{"formula": "the gas-phase reaction CH3CH2OH → CH3CHOH + H", "xc": "a collision-limit estimate on r2SCAN-D4//PBE0-D3(BJ) with Lindemann falloff", "remark": "not checked against measurements", "log10 of an upper bound on the rate constant in s⁻¹ (300 °C, in 100 Pa of N2)": -16.5}
{"formula": "gas-phase reaction CH2CHNH2 → CH2CH + NH2", "xc": "a collision-limit estimate on CCSD(T)//PBE0-D3(BJ) with Lindemann falloff", "remark": "not checked against measurements", "log10 of an upper bound on the rate constant in s⁻¹ (300 °C, in 100 Pa of N2)": -20.2}
{"formula": "gas-phase reaction CoF2 → CoF + F", "xc": "a collision-limit estimate on ωB97M(2)//PBE0-D3(BJ) with Lindemann falloff", "remark": "not checked against measurements", "log10 of an upper bound on the rate constant in s⁻¹ (300 °C, in 100 Pa of N2)": -35.5}
{"formula": "the gas-phase reaction CH3C(CH3)NH → CH3C(CH3)N + H", "xc": "a collision-limit estimate on CCSD(T)//PBE0-D3(BJ) with Lindemann falloff", "remark": "not checked against measurements", "log10 of an upper bound on the rate constant in s⁻¹ (300 °C, in 100 Pa of N2)": -17.7}
{"formula": "gas-phase reaction CpH → Cp + H", "xc": "a collision-limit estimate on r2SCAN-D4//PBE0-D3(BJ) with Lindemann falloff", "remark": "not checked against measurements", "log10 of an upper bound on the rate constant in s⁻¹ (300 °C, in 100 Pa of N2)": -12.4}
{"formula": "gas-phase reaction Al(C2H5)2(MeCp) → Al(C2H5)(MeCp) + C2H5", "xc": "a collision-limit estimate on r2SCAN-D4//PBE0-D3(BJ) with Lindemann falloff", "remark": "not checked against measurements", "log10 of an upper bound on the rate constant in s⁻¹ (300 °C, in 100 Pa of N2)": -4.1}
{"formula": "the gas-phase reaction CH3CH2CH3 → CH3CHCH3 + H", "xc": "a collision-limit estimate on ωB97M(2)//PBE0-D3(BJ) with Lindemann falloff", "remark": "not checked against measurements", "log10 of an upper bound on the rate constant in s⁻¹ (300 °C, in 100 Pa of N2)": -20.1}
{"formula": "gas-phase reaction CF2CCHCCF → CF2CCCCF + H", "xc": "a collision-limit estimate on ωB97M(2)//PBE0-D3(BJ) with Lindemann falloff", "remark": "not checked against measurements", "log10 of an upper bound on the rate constant in s⁻¹ (300 °C, in 100 Pa of N2)": -14.7}
{"formula": "gas-phase reaction Al(acac)I2 → Al(acac)I + I", "case": "acac: acetylacetonate", "xc": "a collision-limit estimate on ωB97M-V//PBE0-D3(BJ) with Lindemann falloff", "remark": "not checked against measurements", "log10 of an upper bound on the rate constant in s⁻¹ (300 °C, in 100 Pa of N2)": -16.0}
{"formula": "gas-phase reaction Al(CH2CHCH2)(C2H5)2 → AlH(CH2CHCH2)(C2H5) + C2H4", "xc": "transition-state theory on CCSD(T)//PBE0-D3(BJ) with Lindemann falloff", "remark": "the same calculation in ωB97M-V missed its lab check on main-group rates; a bond opens before this saddle, over an unknown barrier", "log10 of an upper bound on the rate constant in s⁻¹ (300 °C, in 100 Pa of N2)": 0.5}
{"formula": "the gas-phase reaction SiBr2(CH3)2 → SiBr(CH3)2 + Br", "xc": "a collision-limit estimate on CCSD(T)//PBE0-D3(BJ) with Lindemann falloff", "remark": "not checked against measurements", "log10 of an upper bound on the rate constant in s⁻¹ (300 °C, in 100 Pa of N2)": -19.4}
{"formula": "gas-phase reaction Al(CH3CH2CH2CH2)(CH3)2 → Al(CH3CH2CH2CH2)(CH3) + CH3", "xc": "a collision-limit estimate on ωB97M-V//PBE0-D3(BJ) with Lindemann falloff", "remark": "not checked against measurements", "log10 of an upper bound on the rate constant in s⁻¹ (300 °C, in 100 Pa of N2)": -14.6}
{"formula": "gas-phase reaction cod → cyclo[CH2CH2CHCHCH2CHCHCH] + H", "case": "cod: 1,5-cyclooctadiene", "xc": "a collision-limit estimate on CCSD(T)//PBE0-D3(BJ) with Lindemann falloff", "remark": "not checked against measurements", "log10 of an upper bound on the rate constant in s⁻¹ (300 °C, in 100 Pa of N2)": -15.3}
{"formula": "gas-phase reaction MoOI3 → MoI3 + O", "xc": "a collision-limit estimate on r2SCAN-D4//PBE0-D3(BJ) with Lindemann falloff", "remark": "not checked against measurements", "log10 of an upper bound on the rate constant in s⁻¹ (300 °C, in 100 Pa of N2)": -39.8}
{"formula": "gas-phase reaction WOCl3 → WCl3 + O", "xc": "a collision-limit estimate on PBE0-D3(BJ) with Lindemann falloff", "remark": "not checked against measurements", "log10 of an upper bound on the rate constant in s⁻¹ (300 °C, in 100 Pa of N2)": -42.5}
{"formula": "gas-phase reaction CH3N(CH3)CH2CHCH2 → CH3N(CH3)CHCHCH2 + H", "xc": "a collision-limit estimate on ωB97M(2)//PBE0-D3(BJ) with Lindemann falloff", "remark": "not checked against measurements", "log10 of an upper bound on the rate constant in s⁻¹ (300 °C, in 100 Pa of N2)": -13.0}
{"formula": "gas-phase reaction SiH3CH2CHCH2 → CH2CHCH2 + SiH3", "xc": "a collision-limit estimate on PBE0-D3(BJ) with Lindemann falloff", "remark": "not checked against measurements", "log10 of an upper bound on the rate constant in s⁻¹ (300 °C, in 100 Pa of N2)": -7.9}
{"formula": "gas-phase reaction SiH3OCH(CH2N(CH3)2)(CH3) → SiH3OCH(CH2NCH3)(CH3) + CH3", "xc": "a collision-limit estimate on CCSD(T)//PBE0-D3(BJ) with Lindemann falloff", "remark": "not checked against measurements", "log10 of an upper bound on the rate constant in s⁻¹ (300 °C, in 100 Pa of N2)": -10.1}
{"formula": "the gas-phase reaction WOI3 → WI3 + O", "xc": "a collision-limit estimate on ωB97M-V//PBE0-D3(BJ) with Lindemann falloff", "remark": "not checked against measurements", "log10 of an upper bound on the rate constant in s⁻¹ (300 °C, in 100 Pa of N2)": -43.6}
{"formula": "gas-phase reaction cyclo[C(CCH2)CHCHCHCH] → cyclo[C(CCH)CHCHCHCH] + H", "xc": "a collision-limit estimate on CCSD(T)//PBE0-D3(BJ) with Lindemann falloff", "remark": "not checked against measurements", "log10 of an upper bound on the rate constant in s⁻¹ (300 °C, in 100 Pa of N2)": -14.3}
{"formula": "the gas-phase reaction SiH3N(C(CH3)(NCH3))(CH3) → SiH3NC(CH3)(NCH3) + CH3", "xc": "a collision-limit estimate on CCSD(T)//PBE0-D3(BJ) with Lindemann falloff", "remark": "not checked against measurements; a species has a lower, rearranged form", "log10 of an upper bound on the rate constant in s⁻¹ (300 °C, in 100 Pa of N2)": -12.0}
{"formula": "the gas-phase reaction CH2C(NH2)NH2 → CH2CNH2 + NH2", "xc": "a collision-limit estimate on r2SCAN-D4//PBE0-D3(BJ) with Lindemann falloff", "remark": "not checked against measurements", "log10 of an upper bound on the rate constant in s⁻¹ (300 °C, in 100 Pa of N2)": -16.9}
{"formula": "the gas-phase reaction NiCl2 → NiCl + Cl", "xc": "a collision-limit estimate on r2SCAN-D4//PBE0-D3(BJ) with Lindemann falloff", "remark": "not checked against measurements", "log10 of an upper bound on the rate constant in s⁻¹ (300 °C, in 100 Pa of N2)": -26.0}
{"formula": "gas-phase reaction Al(N(CH3)2)2(Me-amd) → Al(N(CH3)2)2 + Me-amd", "case": "Me-amd: N,N'-dimethylacetamidinate", "xc": "a collision-limit estimate on ωB97M(2)//PBE0-D3(BJ) with Lindemann falloff", "remark": "not checked against measurements", "log10 of an upper bound on the rate constant in s⁻¹ (300 °C, in 100 Pa of N2)": -24.5}
{"formula": "the gas-phase reaction Al(CH3CH(CH3)O)(CH3)2 → Al(CH3CHO)(CH3)2 + CH3", "xc": "a collision-limit estimate on PBE0-D3(BJ) with Lindemann falloff", "remark": "not checked against measurements", "log10 of an upper bound on the rate constant in s⁻¹ (300 °C, in 100 Pa of N2)": -11.4}
{"formula": "the gas-phase reaction Al(iPr-amd)I2 → AlHI2 + CH3CH(CH3)NC(CH3)NC(CH3)CH3", "case": "iPr-amd: N,N'-diisopropylacetamidinate", "xc": "transition-state theory on PBE0-D3(BJ) with Lindemann falloff", "remark": "the same calculation in ωB97M-V missed its lab check on main-group rates; the saddle lies below the separated products; a bond opens before this saddle, over an unknown barrier", "log10 of an upper bound on the rate constant in s⁻¹ (300 °C, in 100 Pa of N2)": -8.7}
{"formula": "gas-phase reaction AlCpCl2 → AlCpCl + Cl", "xc": "a collision-limit estimate on ωB97M-V//PBE0-D3(BJ) with Lindemann falloff", "remark": "not checked against measurements", "log10 of an upper bound on the rate constant in s⁻¹ (300 °C, in 100 Pa of N2)": -27.2}
{"formula": "gas-phase reaction SiH2I2 → SiH2I + I", "xc": "a collision-limit estimate on r2SCAN-D4//PBE0-D3(BJ) with Lindemann falloff", "remark": "not checked against measurements", "log10 of an upper bound on the rate constant in s⁻¹ (300 °C, in 100 Pa of N2)": -11.9}
{"formula": "gas-phase reaction CH3C(O)NCH2 → CH3CO + CH2N", "xc": "a collision-limit estimate on ωB97M-V//PBE0-D3(BJ) with Lindemann falloff", "remark": "not checked against measurements", "log10 of an upper bound on the rate constant in s⁻¹ (300 °C, in 100 Pa of N2)": -9.2}
{"formula": "gas-phase reaction SiCl3F → SiCl2F + Cl", "xc": "a collision-limit estimate on ωB97M(2)//PBE0-D3(BJ) with Lindemann falloff", "remark": "not checked against measurements", "log10 of an upper bound on the rate constant in s⁻¹ (300 °C, in 100 Pa of N2)": -26.1}
{"formula": "the gas-phase reaction Al(CH2CHCH2)(CH3)2 → Al(CH3)2 + CH2CHCH2", "xc": "a collision-limit estimate on ωB97M-V//PBE0-D3(BJ) with Lindemann falloff", "remark": "not checked against measurements", "log10 of an upper bound on the rate constant in s⁻¹ (300 °C, in 100 Pa of N2)": -8.3}
{"formula": "gas-phase reaction Al(CH3CH(CH3)O)I2 → Al(CH3CHO)I2 + CH3", "xc": "a collision-limit estimate on ωB97M-V//PBE0-D3(BJ) with Lindemann falloff", "remark": "not checked against measurements", "log10 of an upper bound on the rate constant in s⁻¹ (300 °C, in 100 Pa of N2)": -14.0}